According to r2SCAN+rVV10, the reaction Na-O + HF → Na-F + H-O of one molecule with one Na-O bond in Na₂Si₂O₅ in non-crystalline form (at one 2.55 Å bond picked for a low transition state, with the attacked Na bonded to 5 O, and the leaving O to 1 Si and 3 Na at angles of 84°, 89° and 161° to the bond, in the product) (remark: a learned potential made the glass; other bonds change too; the molecule falls apart with no barrier; the attacked bond doesn't fully break) has a Bader charge of the attacked Na of 0.88 e, a Bader charge of the leaving O of -1.53 e, a Bader charge of the molecule's F of -0.85 e and a Bader charge of the transferred H of 0.69 e.